DFT results

According to rev-vdW-DF2, the reaction CH2CC* + O* → CHCC* + OH* on Mo(321) (remark: not checked against measurements) has a reaction energy relative to isolated adsorbed species, without coadsorbate interactions of 0.22 eV.
According to RPBE//rev-vdW-DF2, SiCl₃CH₂CHCH₂(ads) → SiCl₂CH₂CHCH₂(ads) + Cl(ads) on Ni-terminated δ-Ni₂Si(100) (axes b < a < c) (remark: not checked against measurements) has a reaction energy relative to isolated adsorbed species, without coadsorbate interactions of -0.92 eV.
According to r2SCAN+rVV10, the reaction O-H* + SiMe2(nBu)(NMe2) → O-SiMe2(nBu)* + HNMe2 (SiMe2(nBu)(NMe2) = butyl(dimethylamino)dimethylsilane) on amorphous SiO2 with 4.1 OH per nm² (1.45 nm² cell) (remark: not checked against measurements; one patch of a glass that a learned potential made; the gaseous product is hardly bound there; the slab has a lower form) has a final-state energy with products adsorbed, relative to reactants at infinite separation of -1.29 eV.
According to r2SCAN+rVV10//rev-vdW-DF2, the elementary step CH₃C(C)C(CH₃)CO* + O* → CH₂C(C)C(CH₃)CO* + OH* on Ru(10-15) (remark: not checked against measurements) has a reaction energy relative to isolated adsorbed species, without coadsorbate interactions of -0.23 eV.